According to r2SCAN+rVV10, the band of the bend of OH bonded to In (mixed with the torsion of OH bonded to Si; Si-O stretch of OH bonded to In and Si; 2 modes per cell) at the reacting site before the step In-O-H* + HfCl4 → In-O-HfCl3* + HCl (earlier: InMe3 binds at O-H and loses Me as CH4, then H2O replaces the grafted group's Me with OH, releasing CH4 (twice)) on α-cristobalite SiO2(101) with 4.9 single silanols per nm² (1.6 nm² cell) has a contrib. of named motion to band of 50 %.
According to r2SCAN+rVV10, oxygen-deficient ferroelectric o-phase ZrO₂ (Pca2_1), uncompensated, O-site vacancy fraction 3.12% ((001) film, -2% biaxial, Zr₃₂O₆₂ cell, coherent reversal (tetragonal pathway)) (remark: this method missed its lab check; real films switch at far lower fields) has an intrinsic coercive field for forward switching, from the steepest slope of the energy path of 11.7 MV/cm and an Ec,int from the path's maximum slope, backward direction of 11.5 MV/cm.
At the r2SCAN level, Nb diffusion along the Σ13 (431)[-111] symmetric tilt grain boundary in bcc Mo (remark: this method missed its lab check) shows an activation energy Q for diffusion parallel to [1̄11], incl. any defect formation of 3.29 eV, an activation energy Q for diffusion parallel to [25̄7], incl. any defect formation of 3.56 eV, an activation energy in the easiest direction minus the bulk value of -1.15 eV and a lowest grain-boundary diffusion activation energy relative to bulk, including the segregation energy of -1.45 eV.
According to ωB97M-V//ωB97X-D3(BJ), the gas-phase dissociation CrO2Et2 → CrO2Et + C2H5 (remark: not checked against measurements; unsure, as CCSD(T) disagrees; the double hybrid and the other functionals disagree) has a BDE at 0 K of 1.76 eV.
At the HSE06 ΔSCF on r2SCAN geometries level, the metal atom (of those within 4 Å) whose 1s level changes most at an O vacancy (charge +2) in a-InGaZnO₄ at a low density of 4.75 g/cm³ (remark: not checked against measurements; a learned potential made the glass; without the cell's charged background, about 0.2 eV higher per unit of positive charge; some sites include a lasting rearrangement of the glass) shows a Zn 2p BE shift vs. the defect-free film's Zn mean (average of 14 Zn sites) of 0.64 eV, a min. ΔBE(Zn 2p) (14 Zn sites, vs. mean Zn BE of the defect-free film) of -0.08 eV and a Zn 2p core-level shift (CLS) from the mean Zn 2p BE of the defect-free film, maximum across the 14 sites that are Zn of 1.71 eV.
At the HISS level, a F–Ti defect pair (F_O–Ti_Hf) in monoclinic hafnia (P2₁/c, monoclinic) (oxygen site having 3 hafnium neighbours, mean distance 2.08 Å, excess of spin-up over spin-down worth 0 μB at charge +1 and 1 μB at charge 0, charge 0 relaxed to a metastable form) (remark: such values missed their lab check) shows a photon energy of vertical emission on electron capture at charge +1, if radiative of 1.85 eV and an E_opt (vertical), electron photoionization to the conduction band from charge 0 of 4.25 eV.
At the r2SCAN+rVV10 + transition-state theory with a kT/h prefactor level, a Ge dangling bond bonded to two Si atoms and one Ge atom near the interface between SiO₂ and fully relaxed Si₀.₅Ge₀.₅(001) (0.5 Å into the Si0.5Ge0.5 from interface 2, total charge 0, reaction: Ge• + H2O → Ge-OH + H) (remark: one path at one site in one model; the released atom ends up bonded, not free; not checked against measurements) shows a log₁₀ of the forward reaction rate (s⁻¹) including zero-point energy at 125 °C of 0.6, a log₁₀ of the forward reaction rate (s⁻¹) including zero-point energy at 400 °C of 5.8, a log10 of the ZPE-corrected reverse rate constant in s⁻¹ at 125 °C of 3.3 and a log10 of the ZPE-corrected reverse rate constant in s⁻¹ at 400 °C of 7.4.
According to r2SCAN ΔSCF, an In atom (neighbours O at 2.05, 2.11, 2.18 and 2.23 Å; H at 1.71 Å; nearest metal Ga at 3.21 Å; 1.71 Å from the defect) at an O vacancy holding one H (charge -1; as H on metal; the missing O was bonded to 2 In and 1 Ga; nearest metals In at 1.6 Å, Ga at 1.8 Å, In at 2.5 Å, Ga at 3.1 Å and Ga at 3.3 Å) in amorphous In-Ga oxide (In:Ga = 1:2) (remark: not checked against measurements; a learned potential made the glass; metals trap two of the electrons, and in HSE06 such forms are almost never as stable as charge +1; without the cell's charged background, about 0.2 eV higher per unit of positive charge) has an In 3d core-level shift (CLS) from the mean In binding energy in the pristine film of -0.65 eV.
At the r2SCAN+rVV10//rev-vdW-DF2 level, the elementary step N₂O* → N₂* + O* on Rh(111) precovered with 1.9 cyclopentadienyl groups per nm² (in-plane cell area 1.57 nm²) (remark: not checked against measurements; the slab's lower magnetic state isn't used) shows a ΔEr (each adsorbed species calculated separately) of -2.53 eV.
At the level of a mean-field microkinetic model on RPBE//rev-vdW-DF2 (worse than guessing on published processes), ABC-type thermal ALD of Ni₂Al₃ (A = Ni(CH₂CHCH₂)₂, B = Al(N(CH₃)₂)3, C = H₂) on Ni₂Al₃(101̄1) with Al termination (doses: 10 Pa for 2 s then 100 Pa for 10 s then 100 Pa for 10 s, with 5 s purges) (remark: this model missed its lab check; growth from the precursor alone may be false; the precursor already loosens a ligand as it lands; the model has no sink for the precursor's carbon, so any that stays limits growth; no growth of Ni2Al3, with solid C favoured; that may be false, as this functional puts deposition too far uphill) shows a net GPC (Al, 100 °C) of 0.00 atoms/nm², a net GPC (Ni, 100 °C) of 0.00 atoms/nm², a net GPC (Al, 300 °C) of 0.00 atoms/nm², a net GPC (Ni, 300 °C) of 0.00 atoms/nm², a net GPC (Al, 400 °C) of 0.075 atoms/nm² and a net GPC (Ni, 400 °C) of 0.075 atoms/nm².
At the RPBE at r2SCAN's lattice level, a Si–vacancy defect pair (Si_Ge–V_O) in rutile germania (charge 0, C2v symmetry, local vibrational mode: the highest of 2, mainly a stretch of O-Si) (remark: its lab check passed, but had no case like this) shows a harmonic vibrational wavenumber of 909 1/cm.
At the ωB97X-D3(BJ) level, the transition state of the gas-phase abstraction Ru(MeCp)2 + CH3 → Ru(cyclo[C(CH2)CHCHCHCH])(MeCp) + CH4 (doublet path) shows a C···H separation in the bond undergoing cleavage of 1.29 angstrom, a C-H Mayer bond order (breaking bond) of 0.56, a d(C–H) of the forming bond of 1.41 angstrom and a C–H Mayer bond order (forming bond) of 0.49.
According to PBEsol, the rock-salt phase of GaN containing 18.8 at.% Mg (cation basis) with a compensating N-site vacancy fraction of 6.25% (zero stress, one Ga₃₉Mg₉N₄₅ special quasirandom structure (SQS)) (remark: not checked against measurements) has a unit-cell parameter a of 4.270 angstrom.
According to HSE06 on r2SCAN geometries, an O atom (bonded to 1 Ga and 2 Zn; 3.50 Å from the defect) at an O vacancy (charge +2; the missing O was bonded to 1 Ga and 3 Zn; nearest metals Ga at 2.1 Å, Zn at 2.2 Å, Zn at 2.3 Å, Zn at 2.4 Å and Zn at 3.7 Å) in amorphous Ga-Zn oxide (Ga:Zn = 1:1) (remark: such values missed their lab check; a learned potential made the glass) has a ¹⁷O quadrupolar coupling constant C_Q of 5.62 MHz.
According to LAK on r2SCAN geometries, an O atom (bonded to 1 In and 2 Ga; to 3 Ga without the defect; 3.14 Å from the defect) at an O vacancy holding one H (charge +1; as H on metal; the missing O was bonded to 1 In and 2 Ga; nearest metals Ga at 1.8 Å, In at 2.3 Å, Ga at 3.0 Å, Ga at 3.6 Å and Ga at 3.7 Å) in amorphous In-Ga oxide (In:Ga = 1:5) (remark: such values missed their lab check; a learned potential made the glass; includes a lasting rearrangement of the glass; the sign means little, as η is near 1) has a ¹⁷O quadrupolar coupling constant C_Q of 4.18 MHz.
At the DD-r2SCAN level, a N monovacancy in boron nitride (BN) (F4̄3m, cubic) (M_tot = 0 μ_B at q = +3, M_tot = 1 μ_B at q = +2) (remark: such barriers missed their lab check, and real ones can be far lower) shows a classical activation energy for hole capture at charge +2, from the CC diagram of 0.00 eV and a Marcus barrier height for hole trapping at the defect with charge +2 of 0.00 eV.
At the rev-vdW-DF2 level, the reaction Ir(cod)(Cp)* → Ir(cyclo[CCH2CH2CHCHCH2CH2CH])(Cp)* + H* on Ir(111) precovered with 1.2 (Cp) per nm² (1.61 nm² cell, cod: 1,5-cyclooctadiene) shows a C-H bond length in the transition state (breaking bond) of 1.67 angstrom, a ν‡ (magnitude of the imaginary frequency, fixed slab) of 824 1/cm, a net Bader charge of the adsorbate at the transition state of 0.07 e and a ΔZPE‡ (forward) of -0.18 eV.
At the HISS level, Sr on Hf's site in HfZrO4 (Pc) (net spin 0 μB at charge 0 and 1 μB at charge -1) (remark: one charge is never the lowest (negative U)) shows a ΔQ in the one-dimensional configuration coordinate diagram (0/-1) of 6.95 amu^½ Å and a largest shift in atomic position between the relaxed 0 and -1 charge states of 0.52 angstrom.
At the optB86b-vdW level, a bilayer of H-WSTe (Te-W-S from the bottom) on H-WSTe (S-W-Te from the bottom) in AbA CbC stacking (bottom-up stacking notation, uppercase anions) (remark: not checked against measurements) shows an absolute VBM position (referenced to the vacuum above) of -5.897 eV and an energy of the conduction band bottom with the top-side vacuum level set to zero of -4.765 eV.
According to r2SCAN-D4/SMD//B3LYP-D4 with 12 explicit outer waters, the aqueous complexation of [ReO₃(OH)(H₂O)] by C₃H₄O₄ to produce [ReO₃(C₃H₃O₄)(H₂O)₂] (ligand, in any protonation state: malonate) (remark: not checked against measurements, and ωB97M-V/SMD's mean absolute error on binding constants is 2.5 log units; a species may have a lower form) has a common logarithm of the reaction equilibrium constant at 25 °C of -4.1.
At the r2SCAN+rVV10 level, antipolar o-ZrO₂ (Pbca) with 18.8% Ho cation substitution compensated by 4.69% vacancies on the O sublattice (zero stress, one Zr₂₆Ho₆O₆₁ special quasirandom structure (SQS)) (remark: not checked against measurements; the antipolar phase is strongly distorted; a more distorted form of the stress-free antipolar phase is lower) shows a shortest pseudocubic lattice parameter of 5.100 angstrom, an intermediate pseudocubic lattice parameter of 5.159 angstrom and a maximum pseudocubic lattice parameter of 5.256 angstrom.
According to LDA, Hf₀.₅Zr₀.₅O₂:Ca (Pca2₁, 6.25% cation-site substitution, 3.12% of O sites vacant for charge balance) (+2% biaxially strained (001) film, disorder represented by a single Hf₁₅Zr₁₅Ca₂O₆₂ SQS, concerted polarization flip, polar and spacer layers exchanging roles) (remark: the same calculation in r2SCAN+rVV10 missed its lab check; real films switch at far lower fields) has an intrinsic coercive field for forward switching, from the steepest slope of the energy path of 11.1 MV/cm and an Ec,int from the path's maximum slope, backward direction of 11.3 MV/cm.
According to r2SCAN on r2SCAN+rVV10 geometries, the reaction Si-O + HCl → Si-Cl + H-O of one molecule with one Si-O bond in amorphous phase of Si₄O₅N₂ (site selected as typical, Si–O distance 1.62 Å, first shell of 3 O and 1 N for the attacked Si and 2 Si for the leaving O, Si–O–Si = 124°) (remark: the same calculation in r2SCAN+rVV10 missed its lab check on reaction energies; a learned potential made the glass; the attacked bond doesn't fully break) has an energy of the product minus that of the free molecule plus the empty glass of 1.87 eV.
According to HSE06-D3(BJ) on r2SCAN+rVV10 geometries, a bilayer of GaSe-type GaInSe2 (Se-In-Ga-Se from the bottom) on ZrSe2 in AbC CaaC stacking (stacking written from the bottom layer up, anion sites capitalized, lattice mismatch fully accommodated by strain) (remark: not checked against measurements; sensitive to the layer spacing, which this method didn't relax) has an energy relative to AbC AbbA stacking of 126.90 meV per unit cell.